DFT results

| formula | symmetry | case | functional | remark | E_f [eV] |
|---|---|---|---|---|---|
| MoSSe | P3m1, no. 156 | neutral point defect V_{S} (site 2 of 4), 36-atom host supercell, chemical potentials taken from the elemental phases | PBE+rVV10L | doubtful: it includes the strain energy of another functional's geometry | 3.07 |